Computed values

DFT-r2SCAN run on an extra Cu atom in amorphous SiOₓ with x = 1.5, charge 0, mean over cells' lowest sites (remark: this method missed its lab check; the glass is a bond-switching model) finished: distance from Cu to its nearest atom = 2.10 Å
B2GP-PLYP-D3(BJ)//ωB97X-D3(BJ) run on gas-phase DEA channel SiCl(OH)3 + e⁻ → SiCl(OH)2 + OH⁻ (remark: not checked against measurements) finished: thermochemical threshold energy at 0 K = 3.97 eV
one-shot HSE06 on r²SCAN+rVV10 orbitals and geometries run on freestanding (010)-oriented HfO2 thin film 4 cation layers thick, cut from the ferroelectric orthorhombic Pca2_1 phase, polar axis [001], H2O-covered surfaces (2 H2O/26 Å² each) (remark: the same calculation in r2SCAN+rVV10 missed its lab check) finished: surface energy (mean of both faces, relative to the crystal and free H2O at 0 K) = -0.07 J/m², energy change from the bare film (per H2O taken up, negative if favorable) = -1.633 eV
DFT-HSE06 run on GaN, Ni at an interstitial site (Ni_i), net spin moment: 1 μB for charge +1, 0 μB for charge 0 (remark: such values missed their lab check) finished: emission width at 0 K (hole capture at charge 0) = 0.35 eV
ωB97M-V/C-PCM//B3LYP-D4 run on the aqueous cleavage of the Si-N bond of Si(NH2)2F-NHSiH3 (a cluster model of silicon nitride) by water, 6 further explicit waters, in pure water, associative path (remark: this method missed its lab check; ωB97M-V's Si-N barriers are far below those from measured etch rates) finished: Gibbs energy barrier at 25 °C (largest rise from the reactants or any minimum reached first) = 65.1 kJ/mol, log10 of the Eyring rate per bond in s⁻¹ (25 °C, in pure water) = 1.4
detailed balance with unit sticking on optB88-vdW//rev-vdW-DF2 run on AlH(CH3)Cl adspecies on the Al termination of CuAl2(001) (theta phase) (remark: the same calculation in rev-vdW-DF2 missed its lab check on binding energies) finished: log10 of the desorption rate constant in s⁻¹ (200 °C) = -0.7, log10 of the desorption rate constant in s⁻¹ (300 °C) = 2.5, log10 of the desorption rate constant in s⁻¹ (400 °C) = 4.6
r²SCAN with semicore states run on a-GaZnO (Ga:Zn = 5:1), O atom (bonded to 3 Ga at 1.84 to 2.07 Å), quenched sample no. 2, free of defects (remark: such values missed their lab check; a learned potential made the glass) finished: quadrupole coupling C_Q of ¹⁷O = 5.41 MHz
DFT-PBEsol run on polar orthorhombic (Pca21) ZrO2 with Sr on 3.12% of the cation sites and compensating vacancies on 1.56% of the O sites, (001) film at 0% biaxial strain, one quasi-random Zr31SrO63 cell, uniform polarization reversal through the tetragonal structure (remark: the same calculation in r2SCAN+rVV10 missed its lab check; real films switch at far lower fields) finished: intrinsic coercive field from the path's steepest slope (forward) = 8.2 MV/cm, intrinsic coercive field from the path's steepest slope (backward) = 4.7 MV/cm